PtNi3 [I4/mmm], (100) face, t_film = 7.2 Å
functional: GGA-PBEsol
magnetic moment: 0.62 μB per atom

Ni3Cu [C2/m], (010) face, t_film = 4.9 Å
functional: GGA-PBEsol
magnetic moment: 0.44 μB per atom

CoNiCu4 [Cm], (010) face, t_film = 7.4 Å
functional: LDA
magnetic moment: 0.30 μB per atom

MnFe2PdNi2 [P4/mmm]
functional: HSE
magnetic moment: 2.06 μB per atom

CeCoSb2 [P4/nmm], (101) face, t_film = 7.8 Å
functional: r2SCAN+SOC
magnetic moment: 0.27 μB per atom

IrNi5 [Cm], (010) surface, 6.4 Å film
functional: r²SCAN
magnetic moment: 0.84 μB per atom

Ta2WCo12 [I4/m]
functional: MS0
magnetic moment: 1.11 μB per atom

Fe2Ni5 [C2/c]
functional: GGA-PBEsol
magnetic moment: 1.20 μB per atom

FeRh5Pt4 [P4/mmm]
functional: vdW-DF-cx
remark: not the ground state
magnetic moment: 0.22 μB per atom

Li2UBr6 [C2/m], (110) face, t_film = 11.3 Å
functional: GGA-PBEsol
magnetic moment: 0.22 μB per atom

NdNi2P2 [I4/mmm]
functional: PBEsol+U+SOC
magnetic moment: 0.59 μB per atom

Pd3Cu, (0001)-oriented slab, roughly 9 Å in thickness, outermost Cu sites occupied by Mn
functional: r²SCAN
magnetic moment: 0.75 μB per atom

MnFeS2 [P-4m2]
functional: TM
remark: doubtful
magnetic moment: 0.25 μB per atom

Fe3Pt [R-3m], (0001) surface, 4.3 Å film
functional: r²SCAN
magnetic moment: 2.38 μB per atom

Sr2Ru3O8 [C2/m], (110) face, t_film = 5.4 Å
functional: HISS
magnetic moment: 0.15 μB per atom

SrV3O8 [C2/m], (100) surface, 12.9 Å film
functional: HSE
magnetic moment: 0.08 μB per atom

FePtCu2 [P4mm]
functional: HSE
magnetic moment: 0.85 μB per atom

Ir3Co4Pt [P4mm], (110) face, t_film = 3.7 Å
functional: GGA-PBEsol
magnetic moment: 1.00 μB per atom

U2PN2 [I4/mmm]
functional: rVV10
magnetic moment: 0.60 μB per atom

HoMn2Si2 [I4/mmm]
functional: r²SCAN
magnetic moment: 1.71 μB per atom
experiment: saturation moment per atom = 1.33 μB (ThCr2Si2 type, powder, 4.2 K, at 20 kOe, Faraday method)

MnFeCo2Ni6 [P21/m]
functional: r²SCAN
magnetic moment: 1.46 μB per atom

Fe2CoPdNi2 [C2/m]
functional: r²SCAN
magnetic moment: 1.58 μB per atom

CsCaMnCl6 [C2]
functional: HSE
magnetic moment: 0.44 μB per atom

Zr2Fe3Si [P6_3/mmc], (10-10) face, t_film = 4.3 Å
functional: GGA-PBEsol
magnetic moment: 0.75 μB per atom